LDA (VWN) run on Ni2Cu [I4/mmm] finished: density of states N(E) averaged over approximately EF ± 0.2 eV = 1.421 states/eV per atom, Fermi velocity averaged over the Fermi surface = 2.249 10⁵ m/s, spin polarization P close to the Fermi level = -68.05 %, largest atomic spin magnetic moment = 0.462 μB
PBE+D3 run on InSbTe3 [R3m] (remark: doubtful) finished: density of states N(E) averaged over approximately EF ± 0.2 eV = 0.169 states/eV per atom
DFT (PBEsol) run on PdAuSn8 [C222], biaxial ε∥ = +1%, (001) plane (remark: doubtful: the k-mesh, or the interpolation on it, may be too coarse) finished: density of states N(E) averaged over approximately EF ± 0.2 eV = 0.404 states/eV per atom
DFT (PBE) run on Pt2AgCu5 [Cmmm], biaxial ε∥ = -0.75%, (010) plane (remark: doubtful) finished: density of states N(E) averaged over approximately EF ± 0.2 eV = 0.369 states/eV per atom
DFT-LDA run on CdSbSnI [Pmmn], P = 1.5 GPa finished: density of states N(E) averaged over approximately EF ± 0.2 eV = 0.371 states/eV per atom
DFT (PBEsol) run on LiYCu4 [F-43m], -2.25% axial strain in the [110] direction finished: density of states N(E) averaged over approximately EF ± 0.2 eV = 0.587 states/eV per atom, total energy per atom referenced to zero strain = 1.882 meV/atom, uniaxial stress (+ tensile, − compressive) = -2.201 GPa
DFT (PBEsol) run on MoGa [P213] finished: density of states N(E) averaged over approximately EF ± 0.2 eV = 0.705 states/eV per atom
DFT (PBE) run on MoReS2Se2 [P-6m2], biaxial ε∥ = +0.5%, (0001) plane finished: density of states N(E) averaged over approximately EF ± 0.2 eV = 0.518 states/eV per atom
DFT (PBE) run on HfZr4CN4 [R3m], biaxial ε∥ = +1.5%, (0001) plane finished: density of states N(E) averaged over approximately EF ± 0.2 eV = 0.312 states/eV per atom, total energy per atom referenced to zero strain = 7.612 meV/atom, average in-plane normal stress (+ tensile, − compressive) = 6.732 GPa
DFT (PBE) run on SbCrO3 [P4mm], P = 6 GPa (remark: doubtful) finished: density of states N(E) averaged over approximately EF ± 0.2 eV = 0.111 states/eV per atom, spin polarization P close to the Fermi level = 81.79 %
DFT (PBEsol) run on Co2Si [P-62m] finished: density of states N(E) averaged over approximately EF ± 0.2 eV = 0.897 states/eV per atom, spin polarization P close to the Fermi level = -45.98 %, largest atomic spin magnetic moment = 1.034 μB
DFT (PBEsol) run on HfNi2 [I4/mmm] finished: density of states N(E) averaged over approximately EF ± 0.2 eV = 0.778 states/eV per atom, Fermi velocity averaged over the Fermi surface = 3.305 10⁵ m/s
DFT-LDA run on NbTi3Si4 [Pmmm] finished: density of states N(E) averaged over approximately EF ± 0.2 eV = 0.580 states/eV per atom
r²SCAN+rVV10 run on Hf2NbN3 [P-3m1], uniaxial ε_[0001] = +4.5%, ε⊥ = 0 finished: density of states N(E) averaged over approximately EF ± 0.2 eV = 0.327 states/eV per atom
DFT-LDA run on WGeO4 [P4/mmm] finished: density of states N(E) averaged over approximately EF ± 0.2 eV = 0.501 states/eV per atom
WC run on SiSbBr [P3m1], constrained to the SiSbI lattice (remark: doubtful) finished: density of states N(E) averaged over approximately EF ± 0.2 eV = 0.281 states/eV per atom